First-principles data

H₃PO₄-assisted hydrolysis of the Si–N bond in the silicon nitride cluster model SiF₃-NHSi(OH)₃ in aqueous solution, extra explicit waters: 3, etchant: 1 M, mechanism: associative by PBE0-D3(BJ)/SMD//B3LYP-D4 (remark: this method missed its lab check; ωB97M-V's Si-N barriers are far below those from measured etch rates) -> Gibbs free energy of activation ΔG‡ at 25 °C for the greatest climb from the reactants or any previously reached minimum 56.2 kJ mol⁻¹, log10 of the pseudo-first-order Eyring rate constant per bond in s⁻¹ at 25 °C and 1 mol/L etchant 2.9
sublimation Na3(C7H18NSi)3(s) → Na3(C7H18NSi)3(g) (C7H18NSi has SMILES CC(C)(C)[N-][Si](C)(C)C), molecular crystal, P1̄, Z = 2 (primitive cell), ordered model of the disordered structure by r2SCAN-D4//rev-vdW-DF2 (remark: the same calculation in rev-vdW-DF2 missed its lab check on differences between like compounds) -> sublimation energy at 0 K without ZPE 153.5 kJ mol⁻¹, heat of sublimation at 298 K (approximated as static energy − 2RT) 148.6 kJ mol⁻¹, D4 contribution to ΔE_sub (static) 96.1 kJ mol⁻¹
bilayer of GaSe-type In2SSe (S-In-In-Se from the bottom) in AbbA BaaB stacking, stacking listed bottom to top, anions in uppercase by r2SCAN+rVV10 (remark: not checked against measurements) -> electrostatic potential difference (vacuum above minus vacuum below) 304.3 mV, areal density of electrons transferred from the bottom to the top layer 1.05 ×10¹² cm⁻²
amorphous In-Zn oxide (In:Zn = 5:1), H atom (of a hydroxyl; nearest O at 0.968 and 2.17 Å; its O has Zn at 2.01 Å (which has 4 O), In at 2.17 Å (5 O)) at interstitial H (charge +1; as a hydroxyl; nearest metals Zn at 2.4 Å, In at 2.7 Å, In at 2.8 Å, In at 3.0 Å and In at 3.5 Å) by HSE06 on r2SCAN geometries (remark: such values missed their lab check, which had only other elements; a learned potential made the glass) -> C_Q (e²qQ/h) of ²H 0.297 MHz, EFG asymmetry parameter η 0.02
a-SiO₂ (1 OH per 6 Si, Si₃₆O₇₅H₆ supercell), reaction Si-O + H2S → Si-SH + H-O of one molecule with one Si-O bond, averaged over 3 representative bonds by rev-vdW-DF2 on r2SCAN+rVV10 geometries (remark: barely checked against measurements; the glass is a bond-switching model; probably about 0.2 eV too low, to judge by coupled cluster on molecules; at some sites the attacked bond doesn't fully break) -> energy of the transition state with respect to the separated reactants (free molecule and glass) 2.09 eV, ETS − E(lowest state of the molecule beside the bond) 2.17 eV
C-type yttrium sesquioxide, vacancy-Al pair (VO–AlY), defect charge +2, Y site with CN = 6, host d(Y–O) = 2.25–2.33 Å by r²SCAN (remark: such values missed their lab check, which had only other elements) -> initial-state chemical shift of the yttrium 3d binding energy for one atom 3.0 Å from the centre of the defect, referenced to the perfect lattice 0.82 eV, initial-state chemical shift of the yttrium 3d binding energy for one atom 3.4 Å from the centre of the defect, referenced to the perfect lattice 0.71 eV, initial-state chemical shift of the yttrium 3d binding energy for one atom 3.5 Å from the centre of the defect, referenced to the perfect lattice 0.72 eV, initial-state chemical shift of the yttrium 3d binding energy for one atom 3.7 Å from the centre of the defect, referenced to the perfect lattice 0.81 eV, initial-state chemical shift of the yttrium 3d binding energy for one atom 4.0 Å from the centre of the defect, referenced to the perfect lattice 0.75 eV, initial-state chemical shift of the yttrium 3d binding energy for one atom 4.1 Å from the centre of the defect, referenced to the perfect lattice 0.74 eV
gaseous NbCl2, name: niobium dichloride by G0W0@ωB97X-D3(BJ)//ωB97X-D3(BJ) (remark: not checked against measurements) -> binding energy of occupied level 1, counted from the highest, with levels of like energy grouped 8.5 eV, binding energy of occupied level 2, counted from the highest, with levels of like energy grouped 8.8 eV, binding energy of occupied level 3, counted from the highest, with levels of like energy grouped 12.0 eV, binding energy of occupied level 4, counted from the highest, with levels of like energy grouped 12.2 eV, binding energy of occupied level 5, counted from the highest, with levels of like energy grouped 12.5 eV, binding energy of occupied level 6, counted from the highest, with levels of like energy grouped 13.9 eV
amorphous SiO₂ surface at a coverage of 4.1 F atoms per nm², surface O atom (bonded to 2 Si, and to Hf of the adsorbate; 0.5 Å below the adsorbate-free surface's top heavy atom) beside intact adsorbed Hf(NEt2)4, surface concentration Γ = 0.69 nm⁻² by r2SCAN+rVV10 (remark: one small patch, and a learned potential made the glass; the surface is metastable, as it has a lower form) -> minimum bond distance r_min(O–Si) 1.61 Å, longest O–Si bond length 1.81 Å, O–Hf bond length to the adsorbate 2.31 Å
Rh(111) (clean), band of the C-O stretch of CO bonded to three Rh (one mode per cell) at the reacting site after the step Ni(CO)4 → Ni(CO)3* + CO*, slab model with a cell area of 1.0 nm² by r2SCAN+rVV10 (remark: not checked against measurements; the product may have lower forms) -> IIR per cell (E ⊥ surface) 41 km/mol
O-site F dopant in amorphous InGaZnO (In/Ga/Zn = 5/1/6), charge state +1, fluoride ion, F–In bond lengths 2.17, 2.28 and 2.38 Å by r²SCAN (remark: a learned potential made the glass) -> highest harmonic LVM wavenumber of the defect in a rigid host 388 1/cm, AIM charge q(F) of that atom -0.81 e
bare Ru(0001), band of the antisymmetric C-H stretch of CH2 bonded to O and Ru (one mode per cell) at the reacting site after the step OMe* → H2C=O* + H* (earlier: OMe is adsorbed alone), 1.0 nm² cell by GGA-PBEsol (remark: such values missed their lab check in r2SCAN+rVV10; the product may have lower forms) -> harmonic frequency 2973 1/cm
sphalerite zinc monoselenide, Au interstitial defect (Auᵢ) by r2SCAN with HSE06 band edges (remark: a lower state may be missing; a further charge may be stable) -> maximum stable charge state, q_max 1 e, lowest value of q among the stable charge states 0.00 e
gas-phase addition of BCl₃ to MoOCl₃ to form Mo(BCl₂O)Cl₄ by transition-state theory with Eckart tunneling on ωB97M-V//ωB97X-D3(BJ) (remark: not checked against measurements; may be far slower at low pressure) -> log10 of the per-collision reaction probability at 100 °C in the high-pressure limit -6.7, log10 of the per-collision reaction probability at 200 °C in the high-pressure limit -6.6, log10 of the per-collision reaction probability at 300 °C in the high-pressure limit -6.5, log10 of the per-collision reaction probability at 400 °C in the high-pressure limit -6.4
wurtzite-structure ZnO with 4.17% cation-site occupancy by yttrium and 2.08% charge-compensating metal-site vacancies, zero stress, one Zn₄₅Y₂O₄₈ SQS supercell, best unconstrained minimum-energy path found for switching 48 f.u. by r2SCAN+rVV10 -> volume per cation site at the transition state 24.02 Å^3, transition-state c/a ratio 1.591, computed energy band gap (at the transition state) 1.35 eV
nickel monosilicide (NiSi) [Pnma, #62], O diffusing interstitially, fastest diffusion direction [010], 1 bar O₂, dilute limit assumed, compound formation neglected by r2SCAN+rVV10 + harmonic transition-state theory on rescaled r2SCAN geometries and vibrations (remark: not checked against measurements) -> log10 permeability in atoms/(m·s) at 100 °C 11.2, log10 permeability in atoms/(m·s) at 400 °C 14.0, log10 permeability in atoms/(m·s) at 800 °C 15.4
diamond cubic elemental silicon [Fd3̄m, #227], Cd at a substitutional site (CdSi), spin magnetic moments of 3 and 2 μB in charge states +1 and 0, respectively by r²SCAN (remark: the spin is unsure; one charge would lose its carrier to a band; such energies were too low in their lab check) -> vertical PL energy, conduction band electron captured by the defect at q = +1 0.74 eV